First-principles data

intermetallic Rh16Pt7Cu in No. 8, (20-3)-oriented surface | r²SCAN | γ_surf 2.46 J m-2
lithium indium sulfide LiInS2 in No. 33, (110)-oriented surface | r²SCAN | γ_surf 0.56 J m-2
intermetallic Rb3AuSn4 in No. 59, (100)-oriented surface | r²SCAN | γ_surf 0.26 J m-2
CdHg2Se2S in No. 36, (010)-oriented surface | r²SCAN | γ_surf 0.23 J m-2
beta-AlLuB4, (001)-oriented surface | r2SCAN+rVV10 | γ_surf 2.32 J m-2
W7Rh16SeO48 in No. 69, (100)-oriented surface | r²SCAN | γ_surf 1.37 J m-2
intermetallic TaMo2 in No. 139, (105)-oriented surface | r²SCAN | γ_surf 3.39 J m-2
BaTeS3 in Pnma, (110) surface | r2SCAN+rVV10 | γ_surf 0.41 J m-2
barium scandium oxide BaSc2O2 in No. 139, (107)-oriented surface | r2SCAN+rVV10 | γ_surf 0.85 J m-2
zirconium iron antimonide ZrFeSb in No. 216, (210)-oriented surface | r²SCAN | γ_surf 1.56 J m-2
praseodymium cobalt gallium silicide Pr2CoGa4Si2 in No. 139, (001)-oriented surface, spin polarization neglected | r²SCAN | γ_surf 0.80 J m-2
KCdAsO4 in R-3, (0001) surface | r²SCAN | γ_surf 0.21 J m-2
Hf3Zn3O in Fd-3m, (111) surface | r2SCAN+rVV10 | γ_surf 1.97 J m-2
Laves phase Ni3Ti2Si, (11-23)-oriented surface | r²SCAN | γ_surf 2.43 J m-2
ordered Ta3W1.5Mo0.5 in No. 11, (113)-oriented surface | r²SCAN | γ_surf 2.90 J m-2
intermetallic NaPbBi2 in No. 35, (010)-oriented surface | r²SCAN (remark: perhaps lowered by a distortion) | γ_surf 0.31 J m-2